Simulation summary

r²SCAN gives LaCo3Ge2 [P6_3/mmc] a volume per atom of 16.6 Å3/atom.
r²SCAN predicts that K2NaPuF8 [I4/mmm] has a formation energy of -3.30 eV per atom.